Within r2SCAN on HSE06 geometries, a carbon–carbon defect pair (C_B–C_N) in cubic boron nitride (charge +1, spin 1/2, about Cs symmetry, nucleus: N with 4 B at 1.53 to 1.58 Å, 2.65 Å from the atom with the most spin) is found to have a ¹⁴N NQCC of 0.39 MHz and a Voronoi atomic spin population ρ of 0.029 electrons.
A platinum dopant on an aluminum site in wurtzite aluminum nitride (space group P63mc) (charge -2, spin 1/2, about C1 symmetry, nucleus: N with 4 Al at 1.88 to 1.91 Å, 3.21 Å from the atom with the most spin) was studied in HSE06 (remark: the sign means little, as η is near 1), where its ¹⁴N NQCC equals 0.15 MHz and its quadrupole asymmetry parameter equals 0.91.
A lithium–vacancy defect pair (Li_Ga–V_N) in alpha-gallium nitride (charge 0, spin 1/2, about Cs symmetry, nucleus: N with 4 Ga at 1.91 to 1.98 Å, 1.91 Å from the atom with the most spin, mean of 2 alike) was studied in r2SCAN on HSE06 geometries (remark: this charge is never the stable one), where its ¹⁴N NQCC equals 0.54 MHz and its Voronoi atomic spin population ρ equals 0.043 electrons.
Within r2SCAN on HSE06 geometries, a mercury dopant on a silicon site in β-silicon nitride (charge +1, spin 3/2, about C1 symmetry, nucleus: N with 2 Si at 1.74 Å and 1 Hg at 2.13 Å, with the most spin) (remark: the ground state is unsure) is found to have a ¹⁴N NQCC of 3.23 MHz and a Voronoi atomic spin population ρ of 0.758 electrons.